Ir5Co3 [No. 15] / r2SCAN / net spin moment 0.9 μ_B/atom
AlGaZnO4 [No. 91] / r2SCAN / net spin moment 0.0 μ_B/atom
Ga2GeO5 [P-6] / r2SCAN / net spin moment 0.0 μ_B/atom
W3Ba4S7 [No. 225] / r2SCANh / net spin moment 0.0 μ_B/atom
AlInNaRbF6 [No. 216] / r2SCAN+rVV10 / net spin moment 0.0 μ_B/atom
CoLiP [No. 189] / r2SCAN+rVV10 / net spin moment 0.0 μ_B/atom
In2SiO5 [P-1] / r2SCAN+rVV10 / net spin moment 0.0 μ_B/atom
actinium sulfide [No. 122] / HSE06 / net spin moment 0.0 μ_B/atom
Ta12Y4O35S [No. 1] / r2SCANh / net spin moment 0.0 μ_B/atom
cesium metatitanate [No. 63] / r2SCAN+rVV10 / net spin moment 0.0 μ_B/atom
Cr4GaB4 [Pmmn] / r2SCAN / net spin moment 0.0 μ_B/atom
NbSnBaRbO6 [No. 216] / r2SCAN / net spin moment 0.0 μ_B/atom
HgCu2GeTe2S2 [No. 42] / r2SCAN+rVV10 / net spin moment 0.0 μ_B/atom
AlNaS2 [No. 166] / r2SCAN / net spin moment 0.0 μ_B/atom
TaO2F [P3121] / HSE06 / net spin moment 0.0 μ_B/atom
ScAlO3 [R3c] / LDA / net spin moment 0.0 μ_B/atom